Computed values

crystal & symmetry & case & theory & average distance d_avg from Pd to the 8 nearest atoms [Å] \\
\hline
Ti2PdPtGeSi & Pmm2, no. 25 & superlattice period 1 + 1 & PBE & 2.564 \\